Simulation summary

| formula | system | theory | remark | static relative permittivity εr normal to c at constant strain | static dielectric constant parallel to c at constant strain, ε∥^S |
|---|---|---|---|---|---|
| wurtzite Al0.75Sc0.25N alloyed with Ga at 16.7% of the cation sites | (0001) thin film under +3% biaxial strain, one quasirandom Al28Sc12Ga8N48 supercell | DFT-LDA | not checked against measurements | 10.24 | 15.00 |
| wurtzite AlN with 4.17% In and 4.17% La on the cation sublattice | relaxed lattice parameters and positions (zero stress), one Al44In2La2N48 SQS, no configurational averaging | DFT (PBEsol) | - | 9.29 | 10.99 |
| wurtzite GaN with Dy on 8.33% of the cation sites | stress-free, one quasi-random Ga44Dy4N48 cell | r2SCAN+rVV10 | not checked against measurements | 10.08 | 11.48 |
| wurtzite GaN with La on 33.3% of the cation sites | (0001) film at -2% biaxial strain, one quasi-random Ga32La16N48 cell | r2SCAN+rVV10 | not checked against measurements | 17.30 | 19.23 |
| wurtzite Al0.67Sc0.33N alloyed with Ga at 16.7% of the cation sites | (0001) thin film under +3% biaxial strain, one quasirandom Al24Sc16Ga8N48 supercell | DFT-LDA | not checked against measurements | 10.65 | 17.74 |
| wurtzite ZnO alloyed with Ca at 8.33% of the cation sites | (0001) thin film under +2% biaxial strain, one quasirandom Zn44Ca4O48 supercell | DFT (PBEsol) | not checked against measurements | 10.02 | 11.50 |
| La-substituted wurtzite AlN (8.33% of all cation sites) with substitution limited to every second c-plane cation layer | no external stress, supercell composition Al44La4N48 | DFT-LDA | - | 9.92 | 11.03 |
| P6_3mc ZnO | (0001)-oriented film, -1% biaxial strain | r2SCAN+rVV10 | not checked against measurements | 8.58 | 9.30 |